Calculated properties

Q: What does GGA-PBEsol give for MgPd5Al4 [P4/mmm, tetragonal]?
A: The formation energy is -0.88 eV/atom.

Q: What does r2SCAN+SOC give for GaAl4Sb3As2 [R3m, rhombohedral] (remark: doubtful: it includes the strain energy of another functional's geometry)?
A: The formation energy is -0.34 eV/atom.